Computed values

r2SCAN with semicore states gives an In atom (bonded to 5 O at 2.08 to 2.14 Å) in low-density non-crystalline InGaZnO<sub>4</sub> (mass density 5.53 g/cm³) (defect-free quenched configuration #2) (remark: such values missed their lab check, which had only other elements; a learned potential made the glass) a quadrupole coupling C_Q of ¹¹⁵In of -221 MHz.